Calculated properties

| Formula | Space group | Theory | Result |
|---|---|---|---|
| monoclinic In₂Mn₃O₁₄Sb₃ | C2/m, monoclinic | r²SCAN+U | electrons per atom (filled shells, Sb 5s) 0.6; band centre from the valence band top (filled shells, Sb 5s) -9.56 eV; electrons per atom (filled shells, Sb 5p) 1.0; band centre from the valence band top (filled shells, Sb 5p) -6.21 eV; electrons per atom (filled shells, O 2p) 5.1; band centre from the valence band top (filled shells, O 2p) -3.84 eV |
| trigonal LaNi₂P₂Y | P3̄m1, trigonal | r2SCAN | electrons per atom (filled shells, P 3p) 3.9; band centre from the Fermi level (filled shells, P 3p) -3.75 eV |
| triclinic F₁₂NiRh₂ | P1̄, triclinic | r²SCAN+U+rVV10 | electrons per atom (filled shells, Ni 3d) 8.1; band centre from the valence band top (filled shells, Ni 3d) -2.54 eV; electrons per atom (filled shells, Rh 4d) 6.3; band centre from the valence band top (filled shells, Rh 4d) -4.60 eV; electrons per atom (filled shells, F 2p) 5.5; band centre from the valence band top (filled shells, F 2p) -3.60 eV |
| tetragonal Mn₃MoNi₁₂ | P4/mmm, tetragonal | r2SCAN | electrons per atom (filled shells, Mo 4d) 5.4; band centre from the Fermi level (filled shells, Mo 4d) -3.65 eV; electrons per atom (filled shells, Mn 3d) 5.7; band centre from the Fermi level (filled shells, Mn 3d) -2.62 eV; electrons per atom (filled shells, Ni 3d) 8.8; band centre from the Fermi level (filled shells, Ni 3d) -2.25 eV |
| Cu3O2(AsF6) | C2/m | r²SCAN+U+rVV10 | electrons per atom (filled shells, Cu 3d) 9.4; band centre from the Fermi level (filled shells, Cu 3d) -3.33 eV; electrons per atom (filled shells, As 4s) 0.6; band centre from the Fermi level (filled shells, As 4s) -13.06 eV; electrons per atom (filled shells, As 4p) 0.9; band centre from the Fermi level (filled shells, As 4p) -9.29 eV |
| monoclinic C₂₄H₂₂Mn₃N₂₈ | C2, monoclinic | r²SCAN+rVV10 | electrons per atom (filled shells, Mn 3d) 5.2; band centre from the valence band top (filled shells, Mn 3d) -2.29 eV; electrons per atom (filled shells, C 2p) 2.5; band centre from the valence band top (filled shells, C 2p) -6.36 eV; electrons per atom (filled shells, N 2p) 3.3; band centre from the valence band top (filled shells, N 2p) -5.75 eV |
| tetragonal CuTiV | P4/nmm, tetragonal | r2SCAN | electrons per atom (filled shells, Ti 3d) 3.0; band centre from the Fermi level (filled shells, Ti 3d) -1.69 eV; electrons per atom (filled shells, V 3d) 4.0; band centre from the Fermi level (filled shells, V 3d) -1.52 eV; electrons per atom (filled shells, Cu 3d) 9.7; band centre from the Fermi level (filled shells, Cu 3d) -3.50 eV |
| trigonal MgNpO₆Pt | P3̄1c, trigonal | r2SCAN | electrons per atom (filled shells, O 2p) 4.7; band centre from the valence band top (filled shells, O 2p) -3.01 eV |
| orthorhombic GdIPo | Pmmn, orthorhombic | r²SCAN+rVV10 | electrons per atom (filled shells, Gd 5d) 1.8; electrons per atom (filled shells, Gd 4f) 7.1; band centre from the valence band top (filled shells, Gd 4f) -5.42 eV; electrons per atom (filled shells, Po 6p) 4.5; band centre from the valence band top (filled shells, Po 6p) -1.68 eV; electrons per atom (filled shells, I 5p) 5.3 |
| monoclinic Ba₃MoO₉Y₂ | C2/c, monoclinic | r2SCAN | electrons per atom (filled shells, Ba 5p) 5.9; band centre from the valence band top (filled shells, Ba 5p) -10.71 eV; electrons per atom (filled shells, Y 4d) 1.3; band centre from the valence band top (filled shells, Y 4d) -1.93 eV; electrons per atom (filled shells, Mo 4d) 3.4; band centre from the valence band top (filled shells, Mo 4d) -4.14 eV |
| hexagonal MgSn₃Zr₅ | P6₃/mcm, hexagonal | r2SCAN | electrons per atom (filled shells, Zr 4d) 3.3; band centre from the Fermi level (filled shells, Zr 4d) -1.65 eV; electrons per atom (filled shells, Sn 5s) 1.3; band centre from the Fermi level (filled shells, Sn 5s) -7.93 eV; electrons per atom (filled shells, Sn 5p) 3.0; band centre from the Fermi level (filled shells, Sn 5p) -2.76 eV |
| rhombohedral Al₂C₂NTi₅ | R3̄m, rhombohedral | r2SCAN | electrons per atom (filled shells, N 2p) 4.1; band centre from the Fermi level (filled shells, N 2p) -5.58 eV |
| orthorhombic Ga₂IrSc₆ | Immm, orthorhombic | r2SCAN | electrons per atom (filled shells, Ga 4p) 2.7; band centre from the Fermi level (filled shells, Ga 4p) -2.13 eV |
| trigonal MgO₉Ru₂Sr₃ | P3̄m1, trigonal | r2SCAN | electrons per atom (filled shells, Ru 4d) 5.6; band centre from the valence band top (filled shells, Ru 4d) -4.47 eV; electrons per atom (filled shells, O 2p) 5.1; band centre from the valence band top (filled shells, O 2p) -2.96 eV |
| monoclinic C₃Mo₂Ti₂ | C2/m, monoclinic | r2SCAN | electrons per atom (filled shells, Ti 3d) 2.8; band centre from the Fermi level (filled shells, Ti 3d) -2.96 eV; electrons per atom (filled shells, Mo 4d) 5.0; band centre from the Fermi level (filled shells, Mo 4d) -4.07 eV; electrons per atom (filled shells, C 2p) 3.2; band centre from the Fermi level (filled shells, C 2p) -4.74 eV |
| trigonal CGaNbV | P3̄m1, trigonal | r2SCAN | electrons per atom (filled shells, Nb 4d) 4.1; band centre from the Fermi level (filled shells, Nb 4d) -3.40 eV; electrons per atom (filled shells, V 3d) 3.9; band centre from the Fermi level (filled shells, V 3d) -2.54 eV; electrons per atom (filled shells, Ga 4s) 1.1; band centre from the Fermi level (filled shells, Ga 4s) -6.48 eV |
| tetragonal GaPtZn | P4₂/mmc, tetragonal | r2SCAN | electrons per atom (filled shells, Ga 4p) 2.3; band centre from the Fermi level (filled shells, Ga 4p) -3.81 eV |
| monoclinic CuHgI₃ | C2/m, monoclinic | r²SCAN+rVV10 | electrons per atom (filled shells, Cu 3d) 9.9; band centre from the valence band top (filled shells, Cu 3d) -1.43 eV; electrons per atom (filled shells, Hg 5d) 10; band centre from the valence band top (filled shells, Hg 5d) -7.19 eV; electrons per atom (filled shells, I 5p) 5.4; band centre from the valence band top (filled shells, I 5p) -2.78 eV |
| monoclinic AlIn₂ | C2/c, monoclinic | r2SCAN | electrons per atom (filled shells, In 5s) 1.3; band centre from the Fermi level (filled shells, In 5s) -4.53 eV; electrons per atom (filled shells, In 5p) 1.7; band centre from the Fermi level (filled shells, In 5p) -3.64 eV; electrons per atom (filled shells, Al 3p) 2.1; band centre from the Fermi level (filled shells, Al 3p) -4.14 eV |
| monoclinic Ag₃Cl₆I₂Sb | C2/m, monoclinic | r²SCAN+rVV10 | electrons per atom (filled shells, Ag 4d) 9.9; band centre from the valence band top (filled shells, Ag 4d) -2.54 eV; electrons per atom (filled shells, Sb 5s) 1.3; band centre from the valence band top (filled shells, Sb 5s) -10.72 eV; electrons per atom (filled shells, Sb 5p) 2.2; electrons per atom (filled shells, I 5p) 5.4 |
| PON | P1 | r2SCAN | electrons per atom (filled shells, P 3p) 1.3; band centre from the valence band top (filled shells, P 3p) -7.24 eV; electrons per atom (filled shells, O 2p) 4.7; band centre from the valence band top (filled shells, O 2p) -5.26 eV; electrons per atom (filled shells, N 2p) 4.4; band centre from the valence band top (filled shells, N 2p) -2.91 eV |
| monoclinic C₁₃H₁₃NOS | P2₁, monoclinic | r²SCAN+rVV10 | electrons per atom (filled shells, N 2p) 3.3; band centre from the valence band top (filled shells, N 2p) -6.48 eV; electrons per atom (filled shells, S 3p) 4.0; band centre from the valence band top (filled shells, S 3p) -3.27 eV |
| monoclinic B₂CaEu₂O₆ | C2/m, monoclinic | r2SCAN | electrons per atom (filled shells, O 2p) 4.9; band centre from the valence band top (filled shells, O 2p) -6.41 eV |
| monoclinic CCa₂Ge₂Ru₂ | C2/m, monoclinic | r2SCAN | electrons per atom (filled shells, Ru 4d) 7.4; band centre from the Fermi level (filled shells, Ru 4d) -2.92 eV; electrons per atom (filled shells, Ge 4s) 1.5; band centre from the Fermi level (filled shells, Ge 4s) -8.92 eV; electrons per atom (filled shells, Ge 4p) 3.2; band centre from the Fermi level (filled shells, Ge 4p) -2.99 eV |
| monoclinic Pt₃Zn₈ | C2/m, monoclinic | r2SCAN | electrons per atom (filled shells, Pt 5d) 9.4; band centre from the Fermi level (filled shells, Pt 5d) -3.64 eV; electrons per atom (filled shells, Zn 3d) 10; band centre from the Fermi level (filled shells, Zn 3d) -7.71 eV |
| rhombohedral Ag₄LaMgZn₂ | R3̄m, rhombohedral | r2SCAN | electrons per atom (filled shells, La 5d) 2.4; band centre from the Fermi level (filled shells, La 5d) -1.78 eV; electrons per atom (filled shells, La 4f) 0.1; band centre from the Fermi level (filled shells, La 4f) -1.82 eV; electrons per atom (filled shells, Ag 4d) 9.8; band centre from the Fermi level (filled shells, Ag 4d) -5.25 eV |
| Cs2VCl4F2 | C2/m | r²SCAN+U+rVV10 | electrons per atom (filled shells, F 2p) 5.5; band centre from the valence band top (filled shells, F 2p) -4.16 eV |
| hexagonal CuGe₃Ni₅ | P6₃/mcm, hexagonal | r2SCAN | electrons per atom (filled shells, Ni 3d) 8.9; band centre from the Fermi level (filled shells, Ni 3d) -2.17 eV; electrons per atom (filled shells, Cu 3d) 9.7; band centre from the Fermi level (filled shells, Cu 3d) -3.40 eV; electrons per atom (filled shells, Ge 4s) 1.5; band centre from the Fermi level (filled shells, Ge 4s) -9.99 eV |
| tetragonal GaHfSc₂ | P4/mmm, tetragonal | r2SCAN | electrons per atom (filled shells, Ga 4p) 2.5; band centre from the Fermi level (filled shells, Ga 4p) -2.40 eV |
| orthorhombic BaScZn₁₀ | Pmmm, orthorhombic | r2SCAN | electrons per atom (filled shells, Ba 5p) 6.0; band centre from the Fermi level (filled shells, Ba 5p) -13.51 eV; electrons per atom (filled shells, Sc 3d) 2.3; band centre from the Fermi level (filled shells, Sc 3d) -1.59 eV; electrons per atom (filled shells, Zn 3d) 10; band centre from the Fermi level (filled shells, Zn 3d) -7.69 eV |
| rock-salt CdTe | Fm-3m | r²SCAN+rVV10 | electrons per atom (filled shells, Cd 4d) 10; band centre from the Fermi level (filled shells, Cd 4d) -8.61 eV; electrons per atom (filled shells, Te 5s) 1.9; band centre from the Fermi level (filled shells, Te 5s) -10.88 eV; electrons per atom (filled shells, Te 5p) 5.0; band centre from the Fermi level (filled shells, Te 5p) -2.23 eV |
| orthorhombic BaO₄TlV | Pnma, orthorhombic | r2SCAN | electrons per atom (filled shells, V 3d) 3.0; band centre from the valence band top (filled shells, V 3d) -2.83 eV; electrons per atom (filled shells, O 2p) 4.9; band centre from the valence band top (filled shells, O 2p) -1.80 eV |